First-principles data

LaY$_{3}$Se$_{4}$ [P6$_{3}$/mmc, hexagonal] by r2SCAN+rVV10 → interband part of Im ε(ω) at a photon energy of 0.5 eV 95, interband part of Im ε(ω) at a photon energy of 0.75 eV 31, interband part of Im ε(ω) at a photon energy of 1 eV 18, interband part of Im ε(ω) at a photon energy of 1.25 eV 7.0, interband part of Im ε(ω) at a photon energy of 1.5 eV 4.7, interband part of Im ε(ω) at a photon energy of 2 eV 2.5
Sr$_{2}$Zn$_{3}$InGe$_{4}$ [P$\bar{4}$m2, tetragonal] by r2SCAN → interband part of Im ε(ω) at a photon energy of 3 eV 21, interband part of Im ε(ω) at a photon energy of 5 eV 6.2
ScMg$_{2}$Ag$_{3}$ [P4/mmm, tetragonal] by r2SCAN → interband part of Im ε(ω) at a photon energy of 3 eV 9.7, interband part of Im ε(ω) at a photon energy of 5 eV 3.4
Cs$_{4}$K$_{3}$BaCl$_{8}$ [R$\bar{3}$m, rhombohedral] by r2SCAN+rVV10 → interband part of Im ε(ω) at a photon energy of 0.5 eV 0.02, interband part of Im ε(ω) at a photon energy of 0.75 eV 0.01, interband part of Im ε(ω) at a photon energy of 1 eV 0.13, interband part of Im ε(ω) at a photon energy of 1.25 eV 0.17, interband part of Im ε(ω) at a photon energy of 1.5 eV 0.15, interband part of Im ε(ω) at a photon energy of 2 eV 0.12
CaCuSi [P$\bar{6}$m2, hexagonal] by r2SCAN → interband part of Im ε(ω) at a photon energy of 3 eV 3.3, interband part of Im ε(ω) at a photon energy of 5 eV 6.7
Mg$_{3}$RuRh$_{2}$In$_{3}$ [P$\bar{6}$2m, hexagonal] by r2SCAN → interband part of Im ε(ω) at a photon energy of 0.5 eV 96, interband part of Im ε(ω) at a photon energy of 0.75 eV 59, interband part of Im ε(ω) at a photon energy of 1 eV 35, interband part of Im ε(ω) at a photon energy of 1.25 eV 22, interband part of Im ε(ω) at a photon energy of 1.5 eV 16, interband part of Im ε(ω) at a photon energy of 2 eV 16
Y$_{2}$PdCu [P2$_{1}$/m, monoclinic] by r2SCAN → interband part of Im ε(ω) at a photon energy of 0.5 eV 51, interband part of Im ε(ω) at a photon energy of 0.75 eV 54, interband part of Im ε(ω) at a photon energy of 1 eV 35, interband part of Im ε(ω) at a photon energy of 1.25 eV 26, interband part of Im ε(ω) at a photon energy of 1.5 eV 20, interband part of Im ε(ω) at a photon energy of 2 eV 12
Ag$_{3}$Au$_{7}$Zn$_{2}$ [P2/m, monoclinic] by r2SCAN → interband part of Im ε(ω) at a photon energy of 3 eV 6.2, interband part of Im ε(ω) at a photon energy of 5 eV 4.2
Cu$_{5}$AgAu$_{2}$ [Pbam, orthorhombic] by r2SCAN → interband part of Im ε(ω) at a photon energy of 0.5 eV 68, interband part of Im ε(ω) at a photon energy of 0.75 eV 31, interband part of Im ε(ω) at a photon energy of 1 eV 12, interband part of Im ε(ω) at a photon energy of 1.25 eV 5.1, interband part of Im ε(ω) at a photon energy of 1.5 eV 2.6, interband part of Im ε(ω) at a photon energy of 2 eV 6.9
InGa$_{4}$Al [C2/m, monoclinic] by r2SCAN → interband part of Im ε(ω) at a photon energy of 3 eV 8.7, interband part of Im ε(ω) at a photon energy of 5 eV 1.6
La4SeS3 [Pm-3m] by r2SCAN+rVV10 → interband part of Im ε(ω) at a photon energy of 0.5 eV 8.2, interband part of Im ε(ω) at a photon energy of 0.75 eV 4.8, interband part of Im ε(ω) at a photon energy of 1 eV 2.9, interband part of Im ε(ω) at a photon energy of 1.25 eV 2.0, interband part of Im ε(ω) at a photon energy of 1.5 eV 1.8, interband part of Im ε(ω) at a photon energy of 2 eV 1.6
La$_{5}$In$_{2}$Si [Pbam, orthorhombic] by r2SCAN → interband part of Im ε(ω) at a photon energy of 0.5 eV 61, interband part of Im ε(ω) at a photon energy of 0.75 eV 44, interband part of Im ε(ω) at a photon energy of 1 eV 43, interband part of Im ε(ω) at a photon energy of 1.25 eV 31, interband part of Im ε(ω) at a photon energy of 1.5 eV 26, interband part of Im ε(ω) at a photon energy of 2 eV 21